First-principles data

Formula  Space group  System  Method  Remark  Result
dissociation of adsorbed W(C2H5)F into adsorbed W(C2H5) and F on W(110)  -  -  optB88-vdW//rev-vdW-DF2  this method puts whole depositions too far uphill  reaction energy relative to isolated adsorbed species, without coadsorbate interactions 0.83 eV
MgAl2  I41/amd  r2SCAN structure  LAK + Boltzmann transport with a constant relaxation time  the same calculation in r2SCAN missed its lab check on Hall coefficients for a constant mean free path  ordinary low-field Hall coefficient R_H for B ∥ a at 295 K (negative for electrons) 0.064 ×10⁻¹⁰ m³/C; ordinary Hall resistivity per unit field ρ_H/B at 295 K for weak B along c (negative for electron-like conduction) -0.091 ×10⁻¹⁰ m³/C; direction-averaged ordinary low-field Hall coefficient R_H at 295 K (negative for electrons) 0.012 ×10⁻¹⁰ m³/C
Ir_4/β-Si3N4(0001) (bare surface)  -  lowest form found, unreacted with the surface  rev-vdW-DF2  the same calculation in r2SCAN+rVV10 missed its lab check; the surface is metastable, as it has a lower form  energy per atom to break the cluster up completely into isolated adatoms on the surface 0.25 eV; energy to remove one atom from the cluster as an isolated adatom -0.30 eV; E_f/atom, referenced to the bulk metal 1.24 eV; E_bind per atom, free-atom reference (positive = stable) 6.47 eV; dissociation energy into adsorbed 2-atom and 2-atom clusters -0.59 eV
one Hf atom on free-standing pristine monolayer h-BN  -  where it lands  r2SCAN+rVV10  this method missed its lab check  distance from the sheet's mid-plane 2.11 Å